First-principles data

crystal, symmetry, case, functional, theoretical energy gap [eV]
CrGa, P4/nmm, -, PBEsol+DMFT, 0.00
Zr3HfSe12, Cm, uniaxially strained by -1.5% along [010], HSE06+D3, 1.02
TiNiAgAl, F-43m, -, HSE12s, 0.00
Nb3V5, P4/mmm, at the lattice parameters of V5Mo3, r2SCAN, 0.00
Ni3CoFe2Mn2, Fmmm, -, HSEsol, 0.00
Au2Te2Se, C2/m, -, HSE06, 0.00
FeCeC2, Cc, -, HISS, 0.59
Y2La4Ge3Se3, C2/m, -, HISS, 0.00
CdSiCl6, R-3, -, evGW0@r²SCAN, 4.86
Fe5Cd, Cmmm, -, vdW-DF-cx, 0.00
V4Hf3N7, C2/m, at the lattice parameters of Hf3Nb4N7, HSE06, 0.00
Mo4N3, C2/m, -, BEEF-vdW, 0.00
Mg2ZnHgSe4, Cm, -, rSCAN, 1.48
Pt2NiCo21, Immm, under an applied pressure of 6 GPa, rMS-RPBEl, 0.00
ZnBeSi2P4, Fmm2, -, PBEsol, 0.77
ZnCdAu2, I4/mmm, -, PBEsol, 0.00